Calculated properties

## Mg2CdSeS2 (Cmc21), Ni on Mg's site
r2SCAN+rVV10 with HSE06 band edges results
unpaired electrons (charge +1): 3
unpaired electrons (charge 0): 2
unpaired electrons (charge -1): 1

## CdAlBiTe (R3m, rhombohedral), (11-20) facet, terminated by CdAlBiTe over CdAlBiTe
r2SCAN+rVV10 results
outer atoms move out from slab middle (Cd): -0.53 Å
outer atoms move out from slab middle (Al): -0.63 Å
outer atoms move out from slab middle (Bi): 0.29 Å
outer atoms move out from slab middle (Te): 0.26 Å

## Li4GeO4 (Cmcm), Eu on Li's site, site 8g at 0.15 0.27 0.25, in the growth that favours it most
r2SCAN with HSE06 band edges results
formation energy with Fermi level at valence band top (charge +2): -3.56 eV
formation energy with Fermi level at valence band top (charge +1): -1.22 eV
formation energy with Fermi level at valence band top (charge 0): 4.09 eV
formation energy with Fermi level at valence band top (charge -1): 8.45 eV
formation energy with Fermi level at valence band top (charge -2): 14.74 eV
formation energy with Fermi level at valence band top (charge -3): 21.06 eV

## TlTaS3 (Pnma, orthorhombic), tantalum self-interstitial
r2SCAN with HSE06 band edges results
remark: further charges may be stable
transition level above valence band (+5/+4): 0.98 eV
transition level below conduction band (+5/+4): 0.11 eV
transition level above valence band (+4/+3): 1.02 eV
transition level below conduction band (+4/+3): 0.07 eV
transition level above valence band (+3/+2): 1.05 eV
transition level below conduction band (+3/+2): 0.04 eV

## ordered Mg0.4Cd0.6Se (I-4m2, tetragonal), (100) facet, terminated by Mg2Cd3Se5 over Mg2Cd3Se5, from the bulk band edges
HSE06 hybrid DFT results
ionization potential: 6.51 eV

## GeSb4S7 (P2_1/m, monoclinic), tin-for-antimony substitution, Wyckoff position 2e at (0.85, 0.25, 0.45)
r2SCAN+rVV10 with HSE06 band edges results
remark: further charges may be stable
transition level above valence band (+1/-1): 0.48 eV
transition level below conduction band (+1/-1): 1.15 eV

## AcBi3S6 (P2_1/m, monoclinic), bismuth vacancy defect, Wyckoff position 2e at (0.06, 0.25, 0.16)
r2SCAN+rVV10 with HSE06 band edges results
remark: further charges may be stable
transition level above valence band (+3/+1): 0.28 eV
transition level below conduction band (+3/+1): 1.76 eV
transition level above valence band (+1/-3): 0.93 eV
transition level below conduction band (+1/-3): 1.11 eV

## LiTaO2 (P6_3/mmc, hexagonal), (0001) facet, terminated by half a layer of Li over O, from the bulk band edges
HSE06 hybrid DFT results
remark: The ionisation energy lies outside the usual range, so it may be wrong
ionization potential: 1.34 eV

## Tm6FeSb2 (P-62m, hexagonal), (10-10) facet, terminated by Tm over Sb
r2SCAN+rVV10 results
outer atoms move out from slab middle (Tm): -0.19 Å

## ZnInAlTe4 (I-4, tetragonal), randomly mixed alloy
HSE06 hybrid DFT results
gaps to the conduction edge at other points (zone-boundary point k = (0.5, 0.5, 0)): 2.13 eV

## MgSiP2 (magnesium silicon phosphide) (Pna2_1, orthorhombic), (100) facet, terminated by P over Mg, from the bulk band edges
r2SCAN meta-GGA results
ionization potential: 5.73 eV

## Cd4TeSeS2 (I-42m, tetragonal), cadmium vacancy defect, under the most favorable growth conditions for the defect
r2SCAN+rVV10 with HSE06 band edges results
formation energy with Fermi level at valence band top (charge -2): 3.73 eV

## Y2(CN2)3 (R-3c), interstitial N
HSE06 hybrid DFT results
transition level above valence band (+1/-1): 2.81 eV
transition level below conduction band (+1/-1): 2.42 eV
transition level above valence band (-1/-3): 5.06 eV
transition level below conduction band (-1/-3): 0.16 eV

## cubic silicon diphosphide, (110) facet, terminated by half a layer of P over P
r2SCAN meta-GGA results
work function: 4.90 eV

## Y6Mg5Zn (Cmmm), (100) surface, ending in Y6Mg5Zn over Y6Mg5Zn
r2SCAN meta-GGA results
work function: 3.59 eV

## BaNiO2 (Cmcm, orthorhombic), v_Ba migration, ion charge: 2, path: the easiest
r2SCAN+U on a learned potential's paths results
migration barrier: 1.64 eV

## Fe2Si (P-3m1), Fe and Si on each other's sites, charge: 0
r2SCAN meta-GGA results
energy to exchange two nearby atoms: 0.74 eV

## DyAl3Cl12 (P3_112, trigonal), (10-12) facet, terminated by Cl over Cl and 2 Cl, from the bulk band edges
HSE06 hybrid DFT results
remark: 4f levels left out
ionization potential: 8.87 eV

## BiVSbO6 (C2/c, monoclinic), (110) facet, terminated by VSb over 4 O, from the bulk band edges
r2SCAN+U results
ionization potential: 5.36 eV

## alpha-TiNI (Pmmn), Te on I's site
r2SCAN+rVV10 with HSE06 band edges results
remark: further charges may be stable
transition level above valence band (+3/+2): 0.01 eV
transition level below conduction band (+3/+2): 0.54 eV
transition level above valence band (+2/+1): 0.20 eV
transition level below conduction band (+2/+1): 0.35 eV
transition level above valence band (+1/-1): 0.41 eV
transition level below conduction band (+1/-1): 0.14 eV

## GaN (gallium nitride), oxygen–indium defect pair (O_N–In_Ga)
HSE06 hybrid DFT results
binding energy (positive if they attract) (In_Ga(0) + O_N(+1) → In_Ga–O_N(+1)): 0.13 eV

## NiGaCr4S8 (F-43m, cubic), (110) facet, terminated by S (out of CrS2) over CrS (out of CrS2), NiGaCr2S4 and CrS2
r2SCAN meta-GGA results
empty surface states below conduction bottom: 0.16 eV
tensile surface stress averaged over directions: -0.1 N/m

## BaHfV2O8 (P-3m1, trigonal), (10-12) facet, terminated by O over O, from the bulk band edges
r2SCAN meta-GGA results
ionization potential: 7.69 eV

## K4CdCl6 (R-3c), (01-12) surface, ending in half a plane of K over Cl, from the bulk band edges
HSE06 hybrid DFT results
ionization potential: 6.16 eV

## cubic Ca3AsN, (100) facet, terminated by half a layer of Ca2N over CaAs, from the bulk band edges
r2SCAN meta-GGA results
ionization potential: 2.23 eV

## Zr5NbC5 (C2/m, monoclinic), (001) facet, terminated by Zr over ZrC
r2SCAN meta-GGA results
work function: 2.70 eV

## Mg2Pt5Ga (Pbam, orthorhombic), neutral gallium vacancy defect, in the gallium-rich limit
r2SCAN meta-GGA results
unrelaxed formation energy: 3.55 eV
change of net moment: 0.0 μB

## Ni13In9 (C2/m, monoclinic), neutral nickel vacancy defect, under Ni-rich conditions, 8j site with fractional coordinates 0.19, 0.26, 0.16
r2SCAN meta-GGA results
formation energy: -0.09 eV

## K2AgSb3O9 (Pn-3), Sb vacancy, in the growth that favours it most
r2SCAN with HSE06 band edges results
formation energy with Fermi level in mid gap: 7.48 eV

## SrRhIrGa2 (I-4m2), (001) surface, ending in Ga over RhIr and, on the other side, ending in Sr over Ga
r2SCAN meta-GGA results
mean surface energy: 1.11 J/m²
mean tensile surface stress averaged over directions: 0.5 N/m

## Zr(PO4)F (C2/c, monoclinic), nitrogen-for-oxygen substitution, 8f site at (0.16, 0.01, 0.41)
r2SCAN with HSE06 band edges results
transition level above valence band (+1/0): 1.85 eV
transition level below conduction band (+1/0): 4.28 eV
transition level above valence band (0/-1): 2.79 eV
transition level below conduction band (0/-1): 3.34 eV

## V0.75La0.25Pd3 (Pm-3m), random alloy
r2SCAN meta-GGA results
mean nearest neighbour distances (V–Pd): 2.78 Å
mean nearest neighbour distances (La–Pd): 2.90 Å